First-principles data

Compound & Symmetry & Functional & Result \\
\hline
Pd4TiW & P4/mmm, no. 123 & SOGGA & D(E) averaged from about 0.2 eV below to about 0.2 eV above EF 0.820 states/eV per atom \\
AlNiLa & C2/m, no. 12 & GGA-PBEsol & D(E) averaged from about 0.2 eV below to about 0.2 eV above EF 0.497 states/eV per atom; G_Hill 35.82 GPa; VRH Young's modulus 92.37 GPa; orientationally averaged ρλ figure of merit 23.01 10⁻¹⁶ Ω m²; νH 0.289; longitudinal wave velocity of the polycrystalline aggregate 4.427 km/s \\